Task: estimate the r2SCAN+D3(BJ) result for an isolated sheet of orthorhombic Sn₂ZnO₃ [Pmn2₁] (thickness of 2 layers).
Answer: ionization energy 5.14 eV